DFT results

At the optB88-vdW//rev-vdW-DF2 level, Mo(111) with adsorbed MoOI (remark: the same calculation in rev-vdW-DF2 missed its lab check on binding energies) shows a Gibbs free energy change on adsorption (harmonic) at 200 °C and 10 Pa of -5.69 eV, a Gibbs free energy change on adsorption (harmonic) at 300 °C and 10 Pa of -5.40 eV and a Gibbs free energy change on adsorption (harmonic) at 400 °C and 10 Pa of -5.10 eV.